Simulation summary

PBE gives Co2Cu2AlGaAs2 (Pm, No. 6) (1/1 superlattice) a mean distance from Ga to its 8 nearest neighbours of 2.636 Å and a mean distance from Al to its 8 nearest neighbours of 2.623 Å.